Calculated properties

- amorphous SiO₂ surface bearing 4.1 OH groups per nm², reaction O-[C3H9Si]* + Hf(OtBu)4 → O-Hf(OtBu)3* + [C3H9Si]OtBu (Hf(OtBu)4 = tetrakis(tert-butoxo)hafnium) at a full inhibitor layer of (dimethylamino)trimethylsilane (bound by SiMe3(NMe2) + H* → SiC3H9* + C2H7N; 2.8 per nm²), 1.45 nm² cell, gas at 10 Pa: transition-state theory on r2SCAN+rVV10 (remark: not checked against measurements; one patch of a glass that a learned potential made; the slab has a lower form; with estimated vibrations) base-10 logarithm of the per-site net rate in s⁻¹ at 150 °C, assuming no competing reactions -33.2, base-10 logarithm of the per-site net rate in s⁻¹ at 250 °C, assuming no competing reactions -28.4, base-10 logarithm of the per-site net rate in s⁻¹ at 350 °C, assuming no competing reactions -25.2